DFT results

PBE+U predicts that MnFeV4O12 (C2) has a lattice constant a of 10.29 Å, a lattice constant b of 9.258 Å, a lattice constant c of 5.952 Å and a β of the conventional cell of 110.7 °.
PBE gives LaPdRuSn2 (I-4m2) (+1.6% uniaxial strain along [001]) a lattice constant a of 4.430 Å, a lattice constant c of 11.66 Å, a density of 8.475 g/cm³, a mean distance to the nearest neighbour of 2.805 Å, a shortest distance from La to its first shell of neighbours of 3.463 Å and a longest distance from La to its first shell of neighbours of 3.660 Å.
PBEsol predicts that MgTa2O6 (P42/mnm) has a lattice constant a of 4.728 Å, a lattice constant c of 9.181 Å, a density of 7.802 g/cm³ and a mean distance to the nearest neighbour of 1.991 Å. Experimentally, MgTa2O6 (P42/mnm) has a = 4.719, c = 9.2 Å (trirutile).
PBEsol predicts that InGaScAlO6 (No. 146) has a lattice constant a of 5.130 Å, a lattice constant c of 13.97 Å, a density of 5.516 g/cm³ and a mean distance to the nearest neighbour of 1.952 Å.
PBE predicts that MnFePtNi (No. 25) ((001) in-plane biaxial strain of -1%) has a lattice constant a of 2.701 Å, a lattice constant b of 3.549 Å, a lattice constant c of 5.449 Å, a density of 11.59 g/cm³, a mean distance to the nearest neighbour of 2.591 Å and a shortest distance from Mn to its first shell of neighbours of 2.603 Å.
PBE predicts that YZr2Ni3Al3 (No. 44) ((001) in-plane biaxial strain of -1.2%) has a lattice constant a of 7.045 Å, a lattice constant b of 11.94 Å, a lattice constant c of 7.067 Å, a density of 5.902 g/cm³, a mean distance to the nearest neighbour of 2.586 Å and a shortest distance from Ni to its first shell of neighbours of 2.430 Å.
PBE gives Sn2GeSi (No. 160) ([11-20] axis strained uniaxially by +2.4%) a lattice constant a of 4.306 Å, a lattice constant c of 21.54 Å, a density of 4.794 g/cm³, a mean distance to the nearest neighbour of 2.613 Å, a shortest distance from Ge to its first shell of neighbours of 2.574 Å and a longest distance from Ge to its first shell of neighbours of 2.686 Å.
LDA gives ZrTiN2 (No. 156) a lattice constant a of 3.083 Å, a lattice constant c of 15.08 Å, a density of 6.706 g/cm³, a mean distance to the nearest neighbour of 2.162 Å and a shortest distance from Ti to another atom of 2.123 Å.